{"formula": "amorphous SiO2 with 4.1 OH per nm²", "case": "Si atom (in C2H7O2Si; bonded to 2 O and C, and to O of the surface) of the adsorbed product of the step O-SiMe(OMe)2* + H2O → O-SiMe(OH)(OMe)* + MeOH (earlier: SiMe(OMe)3 binds at O-H and loses OMe as MeOH), coverage 0.69 per nm²", "xc": "r²SCAN ΔSCF on r²SCAN+rVV10 geometries", "remark": "not checked against measurements; one small patch, and a learned potential made the glass; the surface is metastable, as it has a lower form; the product may have lower forms", "core-level Si 2p3/2 binding-energy shift (relative to Si bonded to 3 O and C in gaseous SiMe(OMe)3) [eV]": 0.52, "initial-state part of the Si 2p3/2 shift (relative to Si bonded to 3 O and C in gaseous SiMe(OMe)3) [eV]": 1.05, "final-state (screening) part of the Si 2p3/2 shift (relative to Si bonded to 3 O and C in gaseous SiMe(OMe)3) [eV]": -0.53}
{"formula": "bare rutile TiO2(110)", "case": "Si atom (in SiH3; bonded to 3 H, and to O of the surface) of the adsorbed product of the step SiH3(NiPr2) → SiH3* + NiPr2*, coverage 0.87 per nm²", "xc": "PBEsol ΔSCF on r²SCAN+rVV10 geometries", "remark": "not checked against measurements; the product may have lower forms", "core-level Si 2p3/2 binding-energy shift (relative to Si bonded to 3 H and N in gaseous SiH3(NiPr2)) [eV]": 0.56}
{"formula": "(10-10) face of beta-Si₃N₄ bearing 4.5 NH₂ and 4.5 NH species per square nanometre", "case": "Si atom (bonded to 2 H and 2 Cl, and to 2 N of the surface) of intact adsorbed SiH2Cl2, coverage 0.76 per nm²", "xc": "PBEsol ΔSCF on r²SCAN+rVV10 geometries", "remark": "not checked against measurements", "core-level Si 2p3/2 binding-energy shift (relative to Si bonded to 2 H and 2 Cl in gaseous SiH2Cl2) [eV]": -3.50}
{"formula": "(111)-oriented TiN with O on every N site of the next growth layer and H attached to one of every three such O atoms", "case": "Si atom (in Cl5Si2; bonded to 3 Cl and Si) of the adsorbed product of the step O-H* + Si2Cl6 → O-Si(SiCl3)Cl2* + HCl (SiCl3 = trichlorosilyl), coverage 1.08 per nm²", "xc": "RPBE ΔSCF on r²SCAN+rVV10 geometries", "remark": "not checked against measurements; an idealized termination; the product may have lower forms", "core-level Si 2p3/2 binding-energy shift (relative to Si bonded to 3 Cl and Si in gaseous Si2Cl6, after adding the adsorbate-free surface's work function) [eV]": -2.64}